{"formula": "O vacancy near the SiO2/strained-Si0.75Ge0.25(001) interface, strain set by Si", "case": "5.7 Å into the amorphous SiO2 from interface 1, total charge 0, reaction: Si-Si + HCl → Si-Cl + H-Si", "xc": "r2SCAN", "remark": "one path at one site in one model; an end point may not be fully relaxed; may include a change elsewhere in the stack; the reactants have a lower arrangement; not checked against measurements", "initial-state energy, EIS, with the lone neutral site and HCl in the gas phase as the energy zero [eV]": 0.05}
{"formula": "an extra Pt atom in amorphous Ru70Ta30", "case": "relaxed from the largest voids, mean over sites", "xc": "r2SCAN", "remark": "not checked against measurements; a learned potential made the glass", "solution energy relative to bulk Pt [eV]": -0.50, "E_sol(TS) of the lowest-barrier hop, ref. bulk Pt [eV]": 1.42}